First-principles data

Crystal, Space group, System, Theory, Result
HfSn4Ti6(0001) slab, R-3m, terminated by Sn over 3 Ti, r²SCAN, outer atoms move out from slab middle (Sn) 0.25 Å
CuSiF6·4H2O(001) slab, P2_1/c, terminated by FH2 over FO, r2SCAN+rVV10, outer atoms move out from slab middle (F) -0.21 Å
Ba3(PO4)2, R-3m, "(0001) surface, ending in Ba over 3 O", r²SCAN, outer atoms move out from slab middle (Ba) -0.14 Å
BaP4Te2(001) slab, Pnma, "terminated by Te over P, P, BaTe and 2 P", r2SCAN+rVV10, outer atoms move out from slab middle (Te) -0.14 Å
Cu2Te3Ti(20-1) slab, C2/m, terminated by Te over Te and Ti, r²SCAN, outer atoms move out from slab middle (Te) 0.02 Å
Fe2HfSi2(010) slab, Pbcm, terminated by Fe over Si, r²SCAN, outer atoms move out from slab middle (Fe) -0.13 Å
YbPO4, I41/amd, "(100) surface, ending in O over YbPO2", r²SCAN, outer atoms move out from slab middle (O) -0.01 Å
Sr2SiO3Cl2, I4/m, "(110) surface, ending in half a plane of Cl over 2 O", r²SCAN, outer atoms move out from slab middle (Cl) 0.09 Å